DFT results

compound  system  functional  remark  EA (higher-vacuum-level surface) [eV]  depth of the conduction band minimum below the lower of the two surface vacuum levels [eV]  computed bandgap (counting any surface states) [eV]
m-Hf0.5Zr0.5O2 (110) slab in vacuum (P21/c, 8 cation layers)  1 NH3 adsorbed on each side of the slab per 38 Å² cell, alternating Hf and Zr cation planes  r²SCAN+rVV10  not checked against measurements; the lowest empty level may be a vacuum state; sensitive to the arrangement of H; the k-mesh can miss a band edge  0.74  0.57  4.1